First-principles data

* bare rutile SnO2(110), ordered monolayer of the carboxylic acid C13H23F3O2 (R-COOH → RCOO* + H*, R = 12,12,12-trifluorododecyl, H* on a surface anion): optB88-vdW on rev-vdW-DF2 geometries (remark: not checked against measurements; sensitive to the slab's thickness; a small difference, which magnifies errors; at one density or more, not every molecule is bonded to the surface; at one density or more, protons moved, so the layer isn't quite the equation's product) incremental reaction energy per added molecule (3.11 → 4.66 nm⁻², negative if exothermic) -2.3 eV
* aluminum antimonide (AlSb) (space group F$\bar{4}$3m, #216), Al primary knock-on atom (PKA), one 9.95 eV recoil event along [-1 1 0.2] in a 144-atom cell at 0 K, 4-fold coordinated by Sb, launched 43° from the vector to a bonded neighbour, initial line of flight passing 0.6 Å from the Al atom 4.3 Å ahead: r2SCAN molecular dynamics PKA kinetic energy at t = 36.41 fs 5.46 eV, PKA kinetic energy at t = 54.12 fs 3.43 eV, PKA kinetic energy at t = 82.91 fs 1.84 eV, PKA kinetic energy at t = 122.26 fs 1.01 eV, PKA kinetic energy at t = 179.82 fs 0.28 eV, PKA kinetic energy at t = 272.34 fs 0.08 eV
* perovskite SrHfO3 with 2 Sn for Hf in 8 formula units, one quasi-random cell, stress-free, space group P21/m, pseudocubic axes a ≤ b ≤ c: DFT (PBEsol) (remark: not checked against measurements) lattice parameter a 4.062 angstrom, b-axis lattice constant 4.065 angstrom, cell length c 4.066 angstrom, cell volume divided by the number of formula units 67.14 Å3, mean bridging-anion bond angle between neighbouring octahedra 156.7 deg, maximum angular distortion of the unit cell from 90° 0.3 deg
* hydroxylated α-cristobalite SiO$_2$(101) (single silanols, 4.9 OH/nm²), reaction O-SiH2(NMe2)* + H2O → O-SiH2(OH)* + HNMe2 (co-reactant's ligand exchange; following O-H* + SiH2(NMe2)2 → O-SiH2(NMe2)* + HNMe2; the grafted Si is bonded to one O of the surface), 1.63 nm² supercell: rev-vdW-DF2//r2SCAN+rVV10 (remark: not checked against measurements) adsorption energy E$_{ads}$ of the reactant (negative = exothermic) -0.65 eV, E$_{rxn}$ (non-interacting reactants to non-interacting products) 0.01 eV, reaction energy at the best site found, after byproduct desorption and relative to the separated reactants -0.38 eV, ΔE (separated reactants → adsorbed products, before desorption) -0.64 eV, desorption energy E$_{des}$ of the gaseous product 0.66 eV
* clean Ru(0001), band of the antisymmetric C-H stretch of CH3 bonded to Si (2 modes per cell) at the reacting site before the step SiMe3* → SiMe2* + Me* (earlier: SiMe3(NMe2) dissociates at its bond to NMe2), cell area 1.0 nm²: r2SCAN+rVV10 (remark: not checked against measurements) IR band intensity per simulation cell (electric field along the surface normal) 3.7 km/mol
* amorphous Ga-Zn mixed oxide with a molar Ga-to-Zn ratio of 1:2, Zn atom (bonded to 5 O; 3.94 Å from the defect) at an O vacancy (charge 0; the missing O was bonded to 1 Ga and 3 Zn; nearest metals Ga at 1.4 Å, Zn at 1.6 Å, Zn at 2.2 Å, Zn at 2.3 Å and Zn at 3.2 Å): r2SCAN meta-GGA (remark: such values missed their lab check; a learned potential made the glass) nuclear quadrupole coupling constant C_Q of ⁶⁷Zn 26.0 MHz, EFG tensor asymmetry 0.38
* zirconium orthosilicate (ZrSiO$_4$) (space group I4$_1$/amd, #141), Sb$_\text{Si}$: DD-RSH-CAM (remark: this charge state isn't settled) minimum Sb–O interatomic distance in charge state +1 1.82 angstrom, antimony displacement from the lattice site in the +1 charge state 0.00 angstrom, minimum Sb–O interatomic distance in charge state -1 1.97 angstrom, antimony displacement from the lattice site in the -1 charge state 0.50 angstrom, minimum Sb–O interatomic distance in charge state -3 1.96 angstrom, antimony displacement from the lattice site in the -3 charge state 0.56 angstrom
* polar orthorhombic (Pca21) Hf0.5Zr0.5O2 with Mg on 3.12% of the cation sites and compensating vacancies on 1.56% of the O sites, clamped to the polar phase's (001) plane at +1% biaxial strain, in its own lowest orientation, one quasi-random Zr16Hf15MgO63 cell: HSE06 on r2SCAN+rVV10 geometries (remark: not checked against measurements) theoretical energy gap (counting any defect levels) 5.27 eV
* Rh (space group Fm-3m), solute In on the (111) surface, unreconstructed, with the B step (close-packed, with a triangular microfacet), on the vicinal (332) surface with terraces 12.3 Å wide, one In per 8.0 Å of step, relative to In in place of a top-layer Rh atom in the terrace's middle: DFT (PBEsol) (remark: not checked against measurements) site energy for substitution of a step-edge Rh atom -0.36 eV, site energy for substitution of a top-layer Rh atom at the foot of the step 0.99 eV, site energy E$_{site}$ as an adatom attached to the step edge (bulk reference for the extra host Rh atom) -0.08 eV, energy of the terrace adatom site, with the extra Rh atom at its bulk chemical potential 0.66 eV
* clean β-Mo$_2$N(001), ordered monolayer of the carboxylic acid C9H18O2 (R-COOH → RCOO* + ½ H2, R = octyl), molecules packed at 5.54 per nm², 1 to a cell: rev-vdW-DF2 (remark: this kind of calculation missed its lab check; r2SCAN+rVV10's magnetism here may be an artefact; such changes were mostly too negative) ΔΦ -1.03 eV
* wurtzite GaN with Sr on 25% of the cation sites and Ti on 25% of the cation sites, stress-free, one quasi-random Ga24Sr12Ti12N48 cell: r2SCAN meta-GGA (remark: not checked against measurements) static dielectric constant perpendicular to c at fixed strain 13.22, κ$_{33}$ (static, fixed strain) 15.37
* solid AlBi(tBu)3(Et)3, molecular crystal, space group P21/c, 4 formula units per primitive cell: r2SCAN+rVV10//rev-vdW-DF2 (remark: the same calculation in rev-vdW-DF2 missed its lab check on differences between like compounds) static-lattice sublimation energy 128.1 kJ/mol, estimated sublimation enthalpy ΔH$_{sub}$ at 298 K (static ΔE$_{sub}$ − 2RT) 123.1 kJ/mol
* amorphous multicomponent oxide with In, Ga and Zn cations in a mole ratio of 10:1:1, O atom (of a hydroxyl; neighbours In at 2.14 Å (which has 6 O), In at 2.20 Å (5 O), In at 2.39 Å (6 O); H at 0.974 Å; 0.97 Å from the defect) at an O vacancy holding two H (charge +2; as one H on metal and a hydroxyl; the missing O was bonded to 2 In and 1 Ga; nearest metals Ga at 1.8 Å, In at 2.0 Å, In at 2.3 Å, In at 3.2 Å and In at 3.5 Å): LAK on r2SCAN geometries (remark: such values missed their lab check; a learned potential made the glass) ¹⁷O quadrupolar coupling constant C_Q -6.39 MHz, EFG tensor asymmetry 0.51
* AlN in the flat-layer P6_3/mmc-type hexagonal structure (planarity imposed), 8.33% of cation sites occupied by Y, lattice-matched in plane to wurtzite (0001), biaxially strained by 0%, one SQS supercell (Al$_{44}$Y$_4$N$_{48}$): HSE06 on r2SCAN+rVV10 geometries (remark: not checked against measurements) valence band offset (this phase's VBM minus the wurtzite film's, aligned on the anions) 1.24 eV, conduction band offset (this phase's CBM minus the wurtzite film's, aligned on the anions) 0.10 eV
* monoclinic ZrO2 (space group P21/c), C on O's site next to Cl on O's site, charge 0, spin 1/2, on the O site with 4 Zr at a mean 2.21 Å and the O site with 3 Zr at a mean 2.09 Å, about C1 symmetry, nucleus: O with 3 Zr at 2.04 to 2.18 Å, 4.27 Å from the atom with the most spin: DD-PBE0 on HSE06 geometries (remark: this charge is never the stable one; the sign means little, as η is near 1) nuclear quadrupole coupling constant of ¹⁷O 0.48 MHz
* gaseous ZnHCl, name: chlorohydridozinc: G0W0@ωB97X-D3(BJ)//ωB97X-D3(BJ) (remark: not checked against measurements) ionisation energy of occupied level 2, counted from the highest, degenerate levels grouped 12.0 eV, ionisation energy of occupied level 3, counted from the highest, degenerate levels grouped 13.4 eV, ionisation energy of occupied level 4, counted from the highest, degenerate levels grouped 18.3 eV, ionisation energy of occupied level 5, counted from the highest, degenerate levels grouped 18.3 eV, ionisation energy of occupied level 6, counted from the highest, degenerate levels grouped 24.4 eV